When an N atom (bonded to 2 H and C, and to Al of the surface) of intact adsorbed tBuNH2 on non-crystalline Al2O3 carrying 7.2 OH per nm² of surface (surface concentration Γ = 0.90 nm⁻²) is calculated with r2SCAN ΔSCF on r2SCAN+rVV10 geometries (remark: one small patch, and a learned potential made the glass; the surface is metastable, as it has a lower form), the N 1s binding energy (referenced to the vacuum level of the adsorbate-free surface, calibrated to one measured line) is 405.68 eV.
When cleavage of AlH(CH3)* into AlH* and CH3* on γ-TiAl(110) terminated by Al is calculated with harmonic transition-state theory on RPBE//rev-vdW-DF2 (remark: no saddle was found on the path), the 200 °C forward rate constant, log10(k/s⁻¹) is 7.3, the 300 °C forward rate constant, log10(k/s⁻¹) is 8.4, the 400 °C forward rate constant, log10(k/s⁻¹) is 9.2 and the log₁₀(k_−1/s⁻¹), reverse step, per site with θ = 1 for each reacting adsorbate, T = 300 °C is 11.1.
When C in an interstitial position next to N in an interstitial position (C_i–N_i) in diamond cubic Si (charge -1, Cs symmetry, local vibrational mode: the 2nd highest of 6) is calculated with PBEsol at r2SCAN's lattice, the harmonic wavenumber for a supercell of 64 lattice sites with single-k-point sampling is 998 cm^-1.
We ran HSE06 on Ta on Al's site in GaAl7N8 in Cm (an ordered alloy, on the 4b site with 4 N neighbours at a mean 1.89 Å) (remark: a charge may not be stable) and found that its minimum stable charge q_min is -1 e.
When an O atom (neighbours Ga at 1.85 Å (which has 4 O), Zn at 1.94 Å (4 O), In at 2.15 Å (4 O); 2.47 Å from the defect) at an O vacancy (charge +2; the missing O was bonded to 1 In, 1 Ga and 1 Zn; nearest metals In at 2.3 Å, Zn at 2.4 Å, Ga at 2.8 Å, In at 3.1 Å and Ga at 3.4 Å) in low-density non-crystalline InGaZnO4 (mass density 5.24 g/cm³) is calculated with r2SCAN ΔSCF (remark: not checked against measurements; a learned potential made the glass; without the cell's charged background, about 0.2 eV higher per unit of positive charge), the O 1s XPS binding energy shift vs. the mean over O atoms in the defect-free film is 0.88 eV.
When the gas-phase dissociation RuMeF2 → RuF2 + CH3 is calculated with PBE0-D3(BJ)//ωB97X-D3(BJ) (remark: not checked against measurements), the bond cleavage energy at 0 K is 2.01 eV.
When adsorbed MoOCl4 on bare Rh(111) (intact molecule, surface coverage 1.01 nm^-2) is calculated with rev-vdW-DF2 (remark: at best metastable, as a reacted form is lower in r2SCAN+rVV10), the shortest Mo-Rh bond length between adsorbate and surface is 2.65 Å.
We ran rev-vdW-DF2 on Rh(C2H5)(PF3)2(a) → Rh(C2H4)(PF3)2(a) + H(a) on RhAl(110)-Al/Rh and found that its C-H bond length in the transition state (breaking bond) is 1.61 Å, its rigid-slab imaginary frequency at the first-order saddle point, given as a positive number is 948 cm^-1, its q_Bader(ads) at the TS is -0.95 e and its ZPE(TS) − ZPE(reactant state) is -0.17 eV.
When the surface step MoH* + H* → Mo* + H2* on a Mo(321) surface is calculated with rev-vdW-DF2 (remark: this method missed its lab check; probably too high; no saddle, and the path may rise further), the peak energy of the proposed reaction pathway with respect to the separately adsorbed reactants is 1.08 eV.
We ran transition-state theory on rev-vdW-DF2//r2SCAN+rVV10 on the etch step (*CH2)(*O)2SiF + HF(g) + H2O(g) → (*CH2)(*O)SiF2 + *OH + H2O(g) (HF breaking the Si-O back bond, with H2O as the proton's relay; CH2 in place of one of the site's O neighbours) on low-cristobalite SiO2(101) carrying 4.9 single silanol (≡Si–OH) sites per nm² (in-plane cell area of 1.63 nm²) (remark: r2SCAN+rVV10 missed its lab check on barriers; the products lie above the transition state) and found that its log10 of the rate constant in s⁻¹ for reaction from the adsorbed state at 25 °C is -11.7, its log10 of the rate constant in s⁻¹ for reaction from the adsorbed state at 250 °C is -2.1 and its log10 of the rate constant in s⁻¹ for reaction from the adsorbed state at 600 °C is 3.0.
We ran ωB97M-V/C-PCM//B3LYP-D4 with no outer waters and a literature proton hydration energy on the aqueous equilibrium [TiO(H2O)5]²⁺ + Cl⁻ + H⁺ ⇌ [TiCl(OH)(H2O)4]²⁺ + H2O (remark: not checked against measurements, and ωB97M-V/SMD's mean absolute error on binding constants is 8.1 log units) and found that its logarithm of the equilibrium constant (log_10 K) at 25 °C is -7.5.
When a threefold-coordinated Si atom (neighbors Ge, O and Si) with F added near the interface of HfO2/SiO2 on Si0.75Ge0.25(001) biaxially strained to match Si (0.6 Å below interface 1 on the Si0.75Ge0.25 side, top SiO2/Si0.75Ge0.25(001) interface) is calculated with HISS (remark: one site in one model; the site was built around H, so may be tight; a lower structure may be missing; not checked against measurements), the passivation energy ΔE_pass w.r.t. molecular F2 at EF − E_VBM = Eg/2 in Si0.75Ge0.25 (< 0 if exothermic) is -5.44 eV and the passivation reaction energy (negative if exothermic) from HF, releasing 1/2 H2 (Fermi level at mid-gap of Si0.75Ge0.25) is -2.40 eV.
When the gas-phase dissociative electron attachment e⁻ + CH2OMe → OCH3⁻ + CH2 (parent molecule: methoxymethyl radical) is calculated with CCSD(T)//ωB97X-D3(BJ) (remark: not checked against measurements), the 0 K thermochemical threshold energy is 2.60 eV.
When a Sn dopant on a Cu site (Sn_Cu) in Al2Cu in I4/mcm is calculated with RPBE (remark: not checked against measurements), the ΔEf relative to the most stable Sn site (Cu-rich limit set by E_f = 0 for a native defect) is 1.77 eV, the ΔEf relative to the most stable Sn site (Al-rich limit set by E_f = 0 for a native defect) is 0.63 eV and the E_f − E_f,min for Sn sites at mid-range chemical potentials is 1.20 eV.
When a P dopant on a Si site next to a C vacancy defect (P_Si–v_C) in 4H-CSi in P6_3mc (4H polytype, charge +2, spin 1/2, on the quasi-cubic site of C and the quasi-cubic site of Si, about C3v symmetry, nucleus: C with 1 P at 1.81 Å and 3 Si at 1.91 to 1.93 Å, 1.81 Å from the atom with the most spin, mean of 3 alike) is calculated with PBEsol on HSE06 geometries, the A_iso(¹³C) is 20.4 MHz, the ¹³C anisotropic hyperfine parameter b (A∥ = a + 2b) is 5.05 MHz and the ∫(ρ↑ − ρ↓) dV over the atom's Voronoi cell is 0.051 electrons.
When interstitial O in amorphous In-Ga oxide (In:Ga = 1:1) (at a site where it rests at charge 0 as a peroxide ion, with O bonded to Ga at 1.93 Å, and O bonded to Ga at 1.87 Å, Ga at 1.91 Å, Fermi level at the conduction band minimum, against ½O2) is calculated with HSE06 (remark: a learned potential made the glass; not checked against measurements, and a related check on crystals missed; a single hole may be bound too weakly; one site in one model), the E^f (q = -1) is 0.57 eV.
When the gas-phase dissociative ionization e⁻ + Nb(O)Me → NbO + CH3⁺ + 2 e⁻ is calculated with r2SCAN-D4//ωB97X-D3(BJ) (remark: not checked against measurements), the 0 K thermochemical threshold energy is 12.61 eV.
We ran PBEsol on Li2PtSb in F-43m and found that its a-axis lattice constant is 6.277 Å.
When a C dopant on an Al site (C_Al) in w-AlN (charge -2, spin 1/2, about Cs symmetry, nucleus: N with 4 Al at 1.80 to 2.16 Å, 2.78 Å from the atom with the most spin) is calculated with HSE06 (remark: this charge is never the stable one), the Np↑ − Np↓ in the atom's PAW sphere is 0.030 electrons.
When the reaction CH2* → CH* + H* on Si-terminated Mo5Si3(110) is calculated with r2SCAN+rVV10//rev-vdW-DF2 (remark: not checked against measurements), the reaction energy E_rxn, non-interacting separate adsorbates is -0.19 eV.
When an N atom (bonded to 1 Si at 1.89 Å and 3 Ga at 1.92 to 2.06 Å; 3.0 Å from the defect's centre; 0.3 Å into the GaN from the interface at the N face (000-1) of GaN) at interstitial H (charge +1; 2.5 Å into the GaN from the interface at the N face (000-1) of GaN) in a stack of SiO2 on the polar faces of GaN is calculated with PBEsol ΔSCF on HSE06 geometries (remark: atoms' shifts narrowly missed their lab check; one small model of the interface), the ΔEB(N 1s) relative to the same atom in the defect-free system is 0.68 eV, the initial-state contribution to the N 1s core-level shift relative to the same atom without the defect is 0.67 eV and the N 1s ΔBE, final-state part (with defect minus without, same atom) is 0.01 eV.
When polar orthorhombic (Pca21) ZrO2 with Ga on 12.5% of the cation sites and Ta on 12.5% of the cation sites (stress-free, one quasi-random Zr24Ga4Ta4O64 cell) is calculated with LDA (remark: not checked against measurements), the average ion-clamped dielectric constant ε∞ is 5.50.
When the reaction Ti(N(CH3)2)(Cp)* → Ti(N(CH3)2)* + (Cp)* on Si-terminated C54-TiSi2(111) is calculated with optB88-vdW//rev-vdW-DF2 (remark: this method puts whole depositions too far uphill; the surface itself rearranges), the reaction energy E_rxn, non-interacting separate adsorbates is 0.95 eV.
We ran ωB97M-V/C-PCM//B3LYP-D4 on HO2⁻ oxidation of the germanium–hydrogen bond of GeH(GeH3)(OH)-H, a cluster representing germanium, in aqueous medium (explicit solvation by 3 extra waters, 1 molar etchant, oxidation in more than one elementary step) (remark: this method missed its lab check; the change with temperature is unreliable; probably too high, as this functional overestimates saddles with a long O-O bond; ωB97M-V's barriers for Ge and SiGe are far above those from measured etch rates) and found that its log₁₀(k_TST/s⁻¹) per bond (80 °C, [etchant] = 1 M) is -4.6.